Computed values

| crystal | case | functional | result |
|---|---|---|---|
| wurtzite GaN | beryllium interstitial neighboring a substitutional manganese impurity at the gallium site, q = +2, S = 2, approx. Cs point group | HSE06 hybrid DFT | integrated spin density summed over all Be sites 0.01 electrons; integrated spin density summed over all Ga sites 0.09 electrons; integrated spin density summed over all Mn sites 3.89 electrons; integrated spin density summed over all N sites 0.01 electrons |
| diamond (C) | oxygen at a substitutional site neighboring beryllium at a substitutional site, q = +1, S = 1/2, approximate Cs symmetry | r²SCAN on HSE06 geometries | integrated spin density summed over all Be sites 0.09 electrons; integrated spin density summed over all C sites 0.90 electrons; integrated spin density summed over all O sites 0.01 electrons |